Simulation summary

single Sb adatom on a freestanding 1T-SnS$_{2}$ monolayer | rev-vdW-DF2 (remark: depends on the cell's size; a carrier spreads over the cell; not checked against measurements) | binding energy of the free neutral atom to the sheet (positive if bound) 1.74 eV
single Cl adatom on a freestanding 1T-PtSe$_{2}$ monolayer | HSE06 (remark: not checked against measurements) | binding energy of the free neutral atom to the sheet (positive if bound) 1.01 eV
single Hf adatom on a freestanding 1T-HfSe$_{2}$ monolayer | rev-vdW-DF2 (remark: depends on the cell's size; not checked against measurements) | binding energy of the free neutral atom to the sheet (positive if bound) 4.89 eV
intralayer C interstitial in free-standing monolayer 2H-WSe$_{2}$ | rev-vdW-DF2 (remark: the same atoms are lower as another defect; not checked against measurements) | binding energy of the free neutral atom to the sheet (positive if bound) 4.37 eV
an adatom of Ag on free-standing monolayer phosphorene | rev-vdW-DF2 (remark: not checked against measurements) | binding energy of the free neutral atom to the sheet (positive if bound) 1.34 eV
substrate-free 1L 2H-MoS$_{2}$ with one N adatom | r²SCAN+rVV10 (remark: the same atoms are lower as another defect; not checked against measurements) | binding energy of the free neutral atom to the sheet (positive if bound) 1.13 eV
intralayer C interstitial in free-standing monolayer 2H-MoTe$_{2}$ | rev-vdW-DF2 (remark: not checked against measurements) | binding energy of the free neutral atom to the sheet (positive if bound) 5.31 eV
an adatom of Au on free-standing monolayer 2H-MoSe2 | HSE06 (remark: not checked against measurements) | binding energy of the free neutral atom to the sheet (positive if bound) 0.48 eV